PBE predicts that Hf1 Ni2 Si2 (space group I4/mmm, tetragonal) ((001) plane strained biaxially by +0.8%) has a density of states N(E) averaged over approximately E_F ± 0.2 eV of 0.508 states/eV per atom, a strain energy E_s of 1.015 meV atom⁻¹ and an average in-plane stress (σ_xx + σ_yy)/2 (tensile > 0) of 1.678 GPa.